DFT results

We ran DFT-r2SCAN on a (110) film of AgCu3 (about 8 Å thick ({100} on the underlying cubic axes)) (remark: doubtful) and found that its density of states within about 0.2 eV of the Fermi level is 0.340 states/eV per atom. When the Ni2ZrGe2 (100) surface (No. 129) (3.8 Å thin film) is calculated with DFT-HSE06, the density of states within about 0.2 eV of the Fermi level is 0.556 states/eV per atom. We ran DFT-HSE06 on the Au8Al (100) surface (No. 12) (8.8 Å thin film) (remark: doubtful) and found that its density of states within about 0.2 eV of the Fermi level is 0.228 states/eV per atom. When the ZrRuPdGa (100) surface (No. 119) (4.2 Å thin film) is calculated with r2SCAN+D3(BJ)-ATM, the density of states within about 0.2 eV of the Fermi level is 0.625 states/eV per atom. We ran BEEF-vdW on the Sr8RhAu2 (110) surface (No. 12) (7.6 Å thin film) and found that its density of states within about 0.2 eV of the Fermi level is 0.625 states/eV per atom. We ran DFT (LDA) on a (110) film of W6Ag (about 8 Å thick ({521} on the underlying cubic axes), with Ta for the outermost W) and found that its density of states within about 0.2 eV of the Fermi level is 0.882 states/eV per atom. When the (110) surface of TiPt2Cu (P4/mmm) (9.1 Å film) is calculated with DFT-PBEsol, the density of states within about 0.2 eV of the Fermi level is 0.400 states/eV per atom. We ran DFT-PBEsol on the InGeGaTe3 (11-20) surface (No. 156) (8.4 Å thin film) and found that its density of states within about 0.2 eV of the Fermi level is 0.234 states/eV per atom. When the CoCu8 (100) surface (No. 139) (11.3 Å thin film) is calculated with DFT-PBEsol, the density of states within about 0.2 eV of the Fermi level is 0.765 states/eV per atom, the spin polarisation near the Fermi level is -53.94 % and the largest spin moment on one atom is 1.274 μB. We ran DFT-r2SCAN on the TiTaMoRh (110) surface (No. 216) (4.4 Å thin film) and found that its density of states within about 0.2 eV of the Fermi level is 0.710 states/eV per atom. When a thin (10-10)-oriented layer of Mn3Cu4Ge2 (thickness ≈ 12 Å, indices referred to the ordered cell) is calculated with DFT-r2SCAN, the density of states within about 0.2 eV of the Fermi level is 0.413 states/eV per atom, the spin polarisation near the Fermi level is -21.78 % and the largest spin moment on one atom is 3.963 μB. When the NiAlGe (110) surface (No. 216) (5.9 Å thin film) is calculated with DFT-r2SCAN, the density of states within about 0.2 eV of the Fermi level is 0.388 states/eV per atom. We ran DFT-HSE06 on BaAg2BiAs (No. 129) (remark: doubtful) and found that its density of states within about 0.2 eV of the Fermi level is 0.256 states/eV per atom. We ran PBEsol+SOC on MgEr2 (No. 139) and found that its density of states within about 0.2 eV of the Fermi level is 4.833 states/eV per atom, its largest spin moment on one atom is 2.240 μB and its largest orbital moment on one atom, in size is 3.233 μB. We ran DFT-HSE06 on the CrB-type TiB (100) surface (9.8 Å thin film) and found that its density of states within about 0.2 eV of the Fermi level is 0.311 states/eV per atom. We ran DFT-r2SCAN on the BaIr4Ge6 (001) surface (No. 121) (4.5 Å thin film) and found that its density of states within about 0.2 eV of the Fermi level is 0.500 states/eV per atom. We ran r2SCAN+rVV10 on the (10-10) surface of NiNbP2 (P63/mmc) (11.6 Å film) and found that its density of states within about 0.2 eV of the Fermi level is 0.511 states/eV per atom. When the BaCaZn (010) surface (No. 12) (8.9 Å thin film) is calculated with DFT-PBEsol, the density of states within about 0.2 eV of the Fermi level is 1.178 states/eV per atom. When CrB-type YGe (Cmcm) is calculated with DFT-r2SCAN, the density of states within about 0.2 eV of the Fermi level is 0.453 states/eV per atom and the mean Fermi velocity is 5.130 10⁵ m/s. When the YPt3As (100) surface (No. 107) (4.0 Å thin film) is calculated with DFT (LDA) (remark: doubtful), the density of states within about 0.2 eV of the Fermi level is 0.633 states/eV per atom. We ran DFT-PBEsol on the Zr4NiBi2 (101) surface (No. 140) (4.6 Å thin film) and found that its density of states within about 0.2 eV of the Fermi level is 1.207 states/eV per atom. When the HfZrMoZn (110) surface (No. 216) (9.3 Å thin film) is calculated with optB88-vdW, the density of states within about 0.2 eV of the Fermi level is 0.905 states/eV per atom. When the CaNi2Ga (11-20) surface (No. 194) (10.2 Å thin film) is calculated with vdW-DF2 (remark: doubtful), the density of states within about 0.2 eV of the Fermi level is 0.760 states/eV per atom. We ran DFT-PBEsol on the Y3Cu2Zn4 (001) surface (No. 12) (22.7 Å thin film) and found that its density of states within about 0.2 eV of the Fermi level is 0.835 states/eV per atom. When ScMnGe (No. 129) is calculated with optB86b-vdW, the density of states within about 0.2 eV of the Fermi level is 0.699 states/eV per atom, the spin polarisation near the Fermi level is -17.77 % and the largest spin moment on one atom is 2.082 μB. We ran DFT-PBEsol on Nb2CuCS2 (P3m1) and found that its density of states within about 0.2 eV of the Fermi level is 0.279 states/eV per atom. When an ultrathin sheet of ZrTe2 (No. 186) (3-layer slab) is calculated with DFT (LDA), the density of states within about 0.2 eV of the Fermi level is 0.328 states/eV per atom. We ran DFT-HSE06 on the Hf2GaN (11-20) surface (No. 160) (6.3 Å thin film) and found that its density of states within about 0.2 eV of the Fermi level is 0.410 states/eV per atom. We ran AM05 on a thin (001)-oriented layer of CaNiIn2 (thickness ~8 Å, Cd replacing the outermost In atoms) and found that its density of states within about 0.2 eV of the Fermi level is 0.541 states/eV per atom. When a thin (100)-oriented layer of ScGeO (thickness ≈ 7 Å, indices referred to the ordered cell) is calculated with DFT-PBEsol, the density of states within about 0.2 eV of the Fermi level is 0.451 states/eV per atom. When the W4Ni3 (010) surface (No. 8) (5.3 Å thin film) is calculated with SOGGA (remark: doubtful: the cells may differ in a second way, such as a distortion that only some of them made, so their differences needn't come from the stated change), the density of states within about 0.2 eV of the Fermi level is 1.016 states/eV per atom. When HfTi3C2As2 (P3m1) is calculated with TM, the density of states within about 0.2 eV of the Fermi level is 0.652 states/eV per atom.